Calculated properties

Q: What does LDA give for Al3As2Sb [P3m1] (remark: doubtful: it includes the strain energy of another functional's geometry)?
A: The formation enthalpy is -0.32 eV atom⁻¹.

Q: What does RPA@r2SCAN give for TiSc2N3 [Immm]?
A: The formation enthalpy is -1.96 eV atom⁻¹.

Q: What does HSE06 give for AlTlCu2SeS3 [P1]?
A: The computed min. direct gap is 1.177 eV.

Q: What does r²SCAN give for ZnCd2SSe2 [Imm2]?
A: The lowest optical-branch frequency at the BZ center (negative for an imaginary mode) is 42.64 1/cm.